r2SCAN predicts that Co3Ga2Mg (P4/mmm) has a Co 3d orbital occupancy per atom of 8.0, an occupied Co 3d band center relative to the Fermi level of -1.65 eV, a Ga 4s orbital occupancy per atom of 1.1, an occupied Ga 4s band center relative to the Fermi level of -7.32 eV, a Ga 4p orbital occupancy per atom of 2.5 and an occupied Ga 4p band center relative to the Fermi level of -4.10 eV.
r2SCAN gives Ba3La4O9 (R3) a Ba 5p orbital occupancy per atom of 5.9, a mean energy of the filled barium 5p states measured from the valence band edge of -11.07 eV, a La 5d orbital occupancy per atom of 1.3, a mean energy of the filled lanthanum 5d states measured from the valence band edge of -1.72 eV, a La 4f orbital occupancy per atom of 0.2 and a mean energy of the filled lanthanum 4f states measured from the valence band edge of -0.92 eV.
r2SCAN predicts that C3Si3Ta4V2 (C2/c) has a Ta 5d orbital occupancy per atom of 4.0, an occupied Ta 5d band center relative to the Fermi level of -3.82 eV, a V 3d orbital occupancy per atom of 4.0, an occupied V 3d band center relative to the Fermi level of -2.73 eV, a Si 3p orbital occupancy per atom of 2.8 and an occupied Si 3p band center relative to the Fermi level of -4.02 eV.
r2SCAN predicts that GeMgSr (Pnma) has a Ge 4s orbital occupancy per atom of 1.7, a mean energy of the filled germanium 4s states measured from the valence band edge of -8.15 eV, a Ge 4p orbital occupancy per atom of 4.4 and a mean energy of the filled germanium 4p states measured from the valence band edge of -1.82 eV.
r2SCAN+U predicts that Cl6CsInNp (P312) has a Cs 5p orbital occupancy per atom of 6.0, a mean energy of the filled cesium 5p states measured from the valence band edge of -7.26 eV, an In 5s orbital occupancy per atom of 1.9, a mean energy of the filled indium 5s states measured from the valence band edge of -1.64 eV, an In 5p orbital occupancy per atom of 0.7 and a Np 6d orbital occupancy per atom of 2.1.
r2SCAN gives SmPdSi (Pnma) a Sm 5d orbital occupancy per atom of 2.1, an occupied Sm 5d band center relative to the Fermi level of -2.47 eV, a Pd 4d orbital occupancy per atom of 9.2, an occupied Pd 4d band center relative to the Fermi level of -3.53 eV, a Si 3p orbital occupancy per atom of 3.0 and an occupied Si 3p band center relative to the Fermi level of -2.53 eV.
r2SCAN+U gives F6FeTl2 (P-1) a F 2p orbital occupancy per atom of 5.6 and an occupied F 2p band center relative to the Fermi level of -4.25 eV.
r2SCAN predicts that CsF6IrK (P312) has a F 2p orbital occupancy per atom of 5.6 and a mean energy of the filled fluorine 2p states measured from the valence band edge of -4.40 eV.
r2SCAN predicts that Ag2CaZn10 (Fmmm) has an Ag 4d orbital occupancy per atom of 9.9, an occupied Ag 4d band center relative to the Fermi level of -5.51 eV, a Zn 3d orbital occupancy per atom of 10 and an occupied Zn 3d band center relative to the Fermi level of -7.65 eV.
r2SCAN predicts that Ba3Cu2Ga9 (Immm) has a Ba 5p orbital occupancy per atom of 5.9, an occupied Ba 5p band center relative to the Fermi level of -13.86 eV, a Cu 3d orbital occupancy per atom of 9.7, an occupied Cu 3d band center relative to the Fermi level of -3.49 eV, a Ga 4s orbital occupancy per atom of 1.2 and an occupied Ga 4s band center relative to the Fermi level of -6.27 eV.
r2SCAN predicts that Rb2Pt(H2O2)(CN)4 (C2/c) has a Rb 4p orbital occupancy per atom of 6.0, a mean energy of the filled rubidium 4p states measured from the valence band edge of -10.06 eV, a Pt 5d orbital occupancy per atom of 8.5, a mean energy of the filled platinum 5d states measured from the valence band edge of -3.53 eV, a C 2p orbital occupancy per atom of 2.5 and a mean energy of the filled carbon 2p states measured from the valence band edge of -4.50 eV.
r2SCAN+U gives LaMn2O12Sr3W2 (P1) a W 5d orbital occupancy per atom of 3.1, a mean energy of the filled tungsten 5d states measured from the valence band edge of -5.95 eV, an O 2p orbital occupancy per atom of 5.1 and a mean energy of the filled oxygen 2p states measured from the valence band edge of -4.37 eV.